According to r2SCAN+D3(BJ)-ATM, a neutral Y-site vacancy (VY) (7-fold site) in Y₃NbO₇ [C222₁, orthorhombic] (44-atom supercell, referenced to the pure elements) (remark: doubtful: it includes the strain energy of another functional's geometry) has a ΔEf of 14.3 eV.

At the vdW-DF3-opt2 level, a neutral Cd-site vacancy (VCd) (site 5 of 6) in Cd₈S₇Se [Pmm2, orthorhombic] (32-atom supercell, referenced to the pure elements) (remark: doubtful: it includes the strain energy of another functional's geometry) shows a ΔEf of 3.5 eV.

According to r²SCAN, neutral antisite S on the Hg sublattice (SHg) in Cd₄Hg₂S₅Te [C222, orthorhombic] (24-atom supercell, referenced to the pure elements) has a ΔEf of 2.2 eV.

According to HSE06, a neutral Ti-site vacancy (VTi) (next to 8 Ti and 6 W) in TiW [Pmmn, orthorhombic] (32-site supercell, μ_Ti at the Ti-rich limit) (remark: doubtful: it includes the strain energy of another functional's geometry) has a ΔEf of 2.6 eV.

At the PET-OMat-S+D3(BJ) (machine-learned potential) level, a neutral In-site vacancy (VIn) (site 2 of 3) in In₇AlP₈ [Fmm2, orthorhombic] (32-atom supercell, referenced to the pure elements) shows a ΔEf of 4.3 eV.

At the HSE06 level, a neutral Ca vacancy in Ca2Rh [I4/mcm] (24-atom cell, Ca-rich) (remark: doubtful: it includes the strain energy of another functional's geometry) shows a ΔEf of 1.9 eV.

According to PBEsol, a neutral Si-site vacancy (VSi) (site 3 of 3) in SiSn [P2/m, monoclinic] (24-site supercell, μ_Sn at the Sn-rich limit) has a ΔEf of 0.3 eV.

At the r²SCAN level, a neutral Ta-site vacancy (VTa) (site 1 of 4) in Ta₁₅Ru [Pm-3m, cubic] (32-site supercell, μ_Ru at the Ru-rich limit) (remark: doubtful) shows a ΔEf of 3.6 eV.